formula  system  theory  remark  result
reaction Ta((CH3)3CN)(N(CH3)2)3(NH3)* → Ta((CH3)3CN)(N(CH3)2)3(NH2)* + H* on N-terminated ε-TaN(10-11)  -  RPBE//rev-vdW-DF2  this method puts whole depositions too far uphill  reaction energy (each species adsorbed separately) -1.56 eV
clean molybdenum (110) surface  reaction MoO2(acac)2 → C10H13MoO6* + H* (by C-H scission; MoO2(acac)2 = bis(acetylacetonato)dioxomolybdenum) at a full inhibitor layer of acetylacetone (enol) (bound by Hacac → C5H7O2* + ½ H2; 3.3 per nm²), surface cell area 1.54 nm²  rev-vdW-DF2//r²SCAN+rVV10  not checked against measurements; a product has no bond to the surface, and might desorb  reaction energy (from the separated reactants to the adsorbed products) -0.29 eV